SevenNet-l3i5+D3(BJ) (machine-learned potential) predicts that ordered Mg$_{0.5}$Zn$_{0.5}$S$_{0.75}$Se$_{0.25}$ (#156) (ε$_{biax}$ = -0.8% in the (0001) plane) has an energy relative to the unstrained cell of 0.945 meV/atom and a mean in-plane stress, positive in tension of -0.882 GPa.
SCAN predicts that C1 O8 Si2 Sn1 (#5) has a mean electron mass of 0.66 electron masses.
PBEsol predicts that Ru5Ni (P-6m2) has a calculated band gap of 0.00 eV.
PBEsol predicts that Os1 Sb1 Se1 (#14) (ε$_{biax}$ = +1.6% in the (001) plane) has a lattice constant a of 6.471 Å, a lattice constant b of 6.395 Å, a lattice constant c of 6.384 Å, a density of 10.73 g/cm³, a mean distance to the nearest neighbour of 2.523 Å and a shortest distance from Se to its first shell of neighbours of 2.461 Å. Experiment gives unstrained Os1 Sb1 Se1 (arsenopyrite type, P21/c) a density of 10.89 g/cm³ (298 K, X-ray density).
PBE gives Al1 In1 O3 (#221) (remark: doubtful: it includes the strain energy of another functional's geometry) an energy of formation of -1.87 eV per atom.
MACE-MPA-0 (machine-learned potential) gives TiSiO4 (C2) (+1.5% biaxial strain in the (001) plane) a mean in-plane stress, positive in tension of 0.514 GPa.
rev-vdW-DF2 predicts that I1 P1 Sb4 (#99) has a lattice constant a of 3.873 Å and a density of 5.926 g/cm³.
PBEsol gives Nb1 O8 Ti3 (#10) (ε$_{biax}$ = -1% in the (010) plane) (remark: doubtful) a density of states within about 0.4 eV of the Fermi level of 0.337 states/eV per atom.
HSE06@PBE predicts that O7 Sb2 Si1 (#176) has a calculated band gap of 3.45 eV.
PBEsol predicts that rock-salt LuBi (#225) (+0.8% [111] uniaxial strain) has a volume of 28.9 Å³ per atom.
r2SCAN predicts that cubic Laves phase CaPd$_2$ has a density of states within about 0.2 eV of the Fermi level of 0.506 states/eV per atom, a shear modulus (Hill average) of 40.01 GPa, a Young's modulus (Hill average) of 106.5 GPa, an elastic constant C11 of 144.1 GPa, an elastic constant C12 of 85.00 GPa and an elastic constant C44 of 49.02 GPa.
MACE-MPA-0 (machine-learned potential) predicts that ordered Sc$_{0.75}$Al$_{0.25}$N (#47) (ε$_{biax}$ = +1.5% in the (100) plane) has a volume of 11.1 Å³ per atom.